Q: What does r2SCANh give for PbLa3Mo6O24 (P1)?
A: The calculated band gap with spin-orbit coupling is 2.33 eV, the density is 5.17 g/cm³ and the energy above competing phases is 31 meV/atom.

Q: What does HSE06 give for GaAl7N8 (Cm)?
A: The calculated band gap with spin-orbit coupling is 5.24 eV, the density is 3.66 g/cm³ and the energy above competing phases is 3 meV/atom.

Task: estimate the HSE06 result for triclinic Y2Si4N7 (P1, no. 1).
Answer: calculated band gap with spin-orbit coupling 1.77 eV

Q: What does HSE06 give for orthorhombic Sn12RhGe2AsO32 (Fmmm, no. 69)?
A: The calculated band gap with spin-orbit coupling is 1.74 eV, the density is 6.86 g/cm³ and the energy above competing phases is 40 meV/atom.

Task: estimate the HSE06 result for cubic W7Na16TeO32 (P-43m, no. 215).
Answer: calculated band gap with spin-orbit coupling 5.30 eV

Q: What does HSE06 give for triclinic V15IrIn15AsO64 (P1, no. 1)?
A: The calculated band gap with spin-orbit coupling is 1.60 eV.

Task: estimate the HSE06 result for monoclinic SnCa7Ge12O32 (Cm, no. 8).
Answer: calculated band gap with spin-orbit coupling 3.16 eV, density 4.83 g/cm³ and energy above competing phases 40 meV/atom

Task: estimate the HSE06 result for tetragonal BeMgCu4Si2Te8 (P-4, no. 81).
Answer: calculated band gap with spin-orbit coupling 1.15 eV

Task: estimate the HSE06 result for orthorhombic Ta2Ag3Cs6SbTe12 (Fddd, no. 70).
Answer: calculated band gap with spin-orbit coupling 0.65 eV

Task: estimate the HSE06 result for Mg3Zn12GeF32 (C2).
Answer: calculated band gap with spin-orbit coupling 4.71 eV

Task: estimate the B3LYP result for rhombohedral RuSn16Ca15O48 (R3, no. 146).
Answer: calculated band gap with spin-orbit coupling 2.33 eV

Q: What does HSE06 give for Y2Bi12SnRuO24 (R-3)?
A: The calculated band gap with spin-orbit coupling is 1.88 eV.

Task: estimate the HSE06 result for tetragonal Al15YN16 (P-42m, no. 111).
Answer: calculated band gap with spin-orbit coupling 3.90 eV

Task: estimate the HSEsol result for monoclinic GaZn9Mg2Se12 (Pm, no. 6).
Answer: calculated band gap with spin-orbit coupling 0.78 eV, density 4.94 g/cm³ and energy above competing phases 62 meV/atom

Q: What does HSE06 give for tetragonal Be8CuAg15Ge8O32 (I-4, no. 82)?
A: The calculated band gap with spin-orbit coupling is 1.18 eV.

Task: estimate the HSE06 result for monoclinic Ba24IrO24B8P7 (Cm, no. 8).
Answer: calculated band gap with spin-orbit coupling 1.15 eV